ordered Rb0.2K0.8Cl in C2/m by r2SCAN+rVV10 shifted to the HSE06 gap => refractive index at long wavelengths 1.54, electronic permittivity 2.39, refractive index at 589 nm 1.56, birefringence at long wavelengths 0.000, birefringence at 589 nm 0.000, Abbe number 51
Tl3Tm3PaS8 in R-3m by r2SCAN+rVV10 shifted to the HSE06 gap => refractive index at long wavelengths 2.40, electronic permittivity 5.74, refractive index at 589 nm 2.60, birefringence at long wavelengths 0.022, birefringence at 589 nm 0.084, onset of direct absorption at 1 per μm 1.87 eV
cadmium selenide (CdSe) in P6_3mc by r2SCAN+rVV10 shifted to the HSE06 gap => refractive index at long wavelengths 2.48, electronic permittivity 6.13, refractive index at 589 nm 2.67, birefringence at long wavelengths 0.003, birefringence at 589 nm 0.013, onset of direct absorption at 1 per μm 1.58 eV [measured: CdSe (wurtzite, P63mc): refractive index 2.57 (single crystal), electronic permittivity 6.1 (averaged), size of the birefringence 0.019 (single crystal)]
Bi3O2F5 in Pnma by r2SCAN shifted to the HSE06 gap => refractive index at long wavelengths 1.99, electronic permittivity 3.97, refractive index at 589 nm 2.04, birefringence at long wavelengths 0.035, birefringence at 589 nm 0.038, Abbe number 31
MgMnN2 in R-3m by r2SCAN shifted to the HSE06 gap => refractive index at long wavelengths 3.16, electronic permittivity 10.0, refractive index at 589 nm 3.83, birefringence at long wavelengths 0.544, birefringence at 589 nm 1.107, onset of direct absorption at 1 per μm 2.13 eV
CsSr2BiO5 in Immm by r2SCAN shifted to the HSE06 gap => refractive index at long wavelengths 1.95, electronic permittivity 3.78, refractive index at 589 nm 2.01, birefringence at long wavelengths 0.074, birefringence at 589 nm 0.081, Abbe number 19
C4H12BrN in P4/nmm by r2SCAN+rVV10 shifted to the HSE06 gap => refractive index at long wavelengths 1.65, electronic permittivity 2.72, refractive index at 589 nm 1.67, birefringence at long wavelengths 0.001, birefringence at 589 nm 0.002, Abbe number 46
Cs2NbF6 in Cmcm by r2SCAN shifted to the HSE06 gap => refractive index at long wavelengths 1.54, electronic permittivity 2.36, refractive index at 589 nm 1.55, birefringence at long wavelengths 0.015, birefringence at 589 nm 0.015, onset of direct absorption at 1 per μm 7.42 eV